DFT results

TASK predicts that interstitial H near the interface of nitrided SiO2 on 4H-SiC(11-20) (1.5 Å into the 4H-SiC from interface 2, bonded to 1 N at charge +1, bonded to 2 Si at charge -1) (remark: one site in one model; a metastable level in HSE06; the same calculation in HSE06 missed its lab check) has a +1/0 trap level above the valence band edge of 4H-SiC of 1.66 eV.
r2SCAN gives a near-interface oxygen vacancy at Al$_2$O$_3$/4H-SiC(0001) (amorphous Al$_2$O$_3$ on 4H-SiC(0001) (Si face), interface no. 1, 5.4 Å from the interface into the Al$_2$O$_3$, site with 3 Al nearest neighbours) (remark: one site in one model; one charge is only metastable; includes a wider rearrangement of the stack; a lower structure may be missing; the same calculation in HSE06 missed its lab check) a +2/0 trap level above the valence band edge of 4H-SiC of -0.23 eV.